We ran r2SCAN+rVV10 on a polar o-phase (Pca21) HfO2 (111) film with 3 layers of metal ions and vacuum on both sides (polarized along c, with F⁻ adsorbates on the positive surface and fluorine substituted for oxygen on the negative, each at a coverage of 1 per 45 Å²) (remark: not checked against measurements) and found that its average Bader charge on the cations of cation plane 1, counting from the surface with positive polarization charge is 2.66 e, its average Bader charge on the cations of cation plane 2, counting from the surface with positive polarization charge is 2.67 e and its average Bader charge on the cations of cation plane 3, counting from the surface with positive polarization charge is 2.65 e.

When a polar o-phase (Pca21) ZrO2 (001) film with 6 layers of metal ions and vacuum on both sides (polar axis [001], 2 × (O → NH) per side per 27 Å², surfaces named by the polarization before relaxation) is calculated with r2SCAN+rVV10 (remark: not checked against measurements; the film left that phase as it relaxed, and what it became depends on the search), the average Bader charge on the cations of cation plane 1, counting from the surface with positive polarization charge is 2.53 e, the average Bader charge on the cations of cation plane 2, counting from the surface with positive polarization charge is 2.65 e, the average Bader charge on the cations of cation plane 3, counting from the surface with positive polarization charge is 2.68 e, the average Bader charge on the cations of cation plane 4, counting from the surface with positive polarization charge is 2.68 e, the average Bader charge on the cations of cation plane 5, counting from the surface with positive polarization charge is 2.65 e and the average Bader charge on the cations of cation plane 6, counting from the surface with positive polarization charge is 2.53 e.